DFT results

Task: estimate the r²SCAN result for La4B2N5 (space group C2/m).
Answer: nearest-neighbour B–N distance 1.47 Å and nearest-neighbour La–N distance 2.47 Å

Q: What does r2SCAN+rVV10 give for KAmPo2 (space group R-3m)?
A: The nearest-neighbour Am–Po distance is 3.24 Å and the nearest-neighbour K–Po distance is 3.57 Å.

Q: What does r²SCAN give for orthorhombic Sc2PtSb (space group Amm2)?
A: The nearest-neighbour Sc–Pt distance is 2.63 Å and the nearest-neighbour Pt–Sb distance is 2.81 Å.

Q: What does r²SCAN give for MnCo6P4 (space group P-6m2)?
A: The nearest-neighbour Co–P distance is 2.15 Å and the nearest-neighbour Mn–P distance is 2.65 Å.